1. tetragonal FeCoNi$_2$ intermetallic (#123): EAM (force field) VRH shear modulus G 63.65 GPa, polycrystalline Young's modulus (Hill) 168.7 GPa, c$_{11}$ 197.3 GPa, c$_{12}$ 144.7 GPa, c$_{13}$ 141.2 GPa, c$_{33}$ 197.1 GPa
2. Os2MnCoSn8 (P422), 1 + 1 superlattice: r2SCAN net magnetic moment μ 0.29 μB/atom
3. CaCoAuSiGe (Imm2), 1 + 1 superlattice: HSE06 electronic density of states near the Fermi level (within about 0.4 eV) 0.279 states/eV per atom, spin polarization near E$_F$ -6.40 %, highest spin magnetic moment among all atomic sites 1.970 μ_B
4. tetragonal LaCoBi$_2$ intermetallic (#129): r2SCAN (remark: doubtful: it includes the strain energy of another functional's geometry) E$_{form}$ -0.49 eV/atom
5. Ca2ZnCdP2 (Cm), 1 + 1 superlattice: PBEsol strong optical absorption onset E$_{onset}$ at 10 μm⁻¹ 1.807 eV, power reflection coefficient at 589 nm 46.23 %, n(589 nm) 4.736, optical constant k at λ = 589 nm 1.527, n(193 nm) 1.128, optical constant k at λ = 193 nm 1.764
6. cubic Ni$_3$Li intermetallic (#221): MACE-MPA-0 (machine-learned potential) E$_{form}$ 0.03 eV/atom
7. trigonal MgZnO$_2$ (magnesium zinc oxide) (#156), 3/3 SL: HSE06+BSE real part of the complex refractive index at 589 nm with excitonic effects 1.976
8. monoclinic NaLiTiCrSe$_4$ (#10), 1/1 SL: r2SCAN average volume per atom 20.0 Å³ per atom
9. Ga3P2As (I-4m2): PBEsol average volume per atom 20.9 Å³ per atom
10. rhombohedral ZnCdC$_2$N$_4$ (#166), 1/1 SL: rVV10 (remark: doubtful) hole effective mass (harmonic mean over directions) 0.723 m₀
11. FeCo2Ir2ZnGa2 (P4/mmm), 2 + 2 superlattice: r2SCAN c$_{13}$ 165.0 GPa, c$_{33}$ 273.2 GPa, c$_{44}$ 124.4 GPa, highest spin magnetic moment among all atomic sites 3.160 μ_B, element-resolved orbital moment for the most magnetic element 0.050 μ_B, Hill-averaged Poisson ratio 0.296
12. hexagonal AgCu$_3$Au$_3$In intermetallic (#187), 3/3 SL: r2SCAN average volume per atom 15.9 Å³ per atom